Calculated properties

At the transition-state theory on rev-vdW-DF2//r²SCAN+rVV10 level, the reaction OH* + ethanedithiol → C2H5S2* + H2O (ethanedithiol = 1,2-ethanedithiol) on SiOCH, modeled as methylated amorphous SiO2 with 2.8 Si-CH3 and 1.4 OH per nm² (surface cell area 1.45 nm², p = 10 Pa) (remark: this method missed its lab check on sticking probabilities; a lower path may exist; one patch of a glass that a learned potential made; the slab may have a lower form; with estimated vibrations) shows an activation energy for reaction out of the adsorbed state from the Arrhenius equation at 250 °C of 1.64 eV, a log10 of the surface reaction rate constant relative to the adsorbed state, k in s⁻¹, T = 250 °C of -4.0, a log10 of the reverse rate constant in s⁻¹ at 250 °C of 4.5 and a base-10 logarithm of the reactive sticking coefficient, 250 °C of -14.0.

According to transition-state theory on rev-vdW-DF2//r²SCAN+rVV10, the reaction Ru(tmm)(CO)3 → Ru(tmm)(CO)2* + CO (Ru(tmm)(CO)3 = tricarbonyl(trimethylenemethane)ruthenium) at a full inhibitor layer of (dimethylamino)trimethylsilane (bound by SiMe3(NMe2) + H* → SiC3H9* + C2H7N; 2.0 per nm²) on β-Si3N4(0001) surface with OH and NH densities of 6.0 and 6.0 nm⁻², respectively (surface cell area 1.50 nm², p = 10 Pa) (remark: not checked against measurements; a higher saddle may lie on the way; an unconfirmed saddle; the slab has a lower form; with estimated vibrations) has an activation energy for reaction out of the adsorbed state from the Arrhenius equation at 250 °C of 3.15 eV, a log10 of the surface reaction rate constant relative to the adsorbed state, k in s⁻¹, T = 250 °C of -16.8, a log10 of the reverse rate constant in s⁻¹ at 250 °C of 8.2 and a base-10 logarithm of the reactive sticking coefficient, 250 °C of -31.9.